Simulation summary

Experiment gives unstrained AlP (zincblende, F-43m) a zone-centre TO phonon of 439.4 cm⁻¹ (single crystal). We ran r²SCAN on zincblende AlP (F-43m) (under uniaxial strain of +3.6% in the [111] direction) (remark: without LO-TO splitting) and found that its top zone-centre optical mode is 433 cm^-1.
When CoAg2Cu (P4/mmm) is calculated with SevenNet-0 (machine-learned potential) (remark: without LO-TO splitting), the top zone-centre optical mode is 177 cm^-1.
We ran GGA-PBEsol on SrYCd4 (I-4m2) (remark: without LO-TO splitting) and found that its top zone-centre optical mode is 177 cm^-1.
We ran GGA-PBEsol on Co3PdMn4 (Im-3m) (on the lattice of Co3NiMn4) (remark: without LO-TO splitting) and found that its top zone-centre optical mode is 363 cm^-1.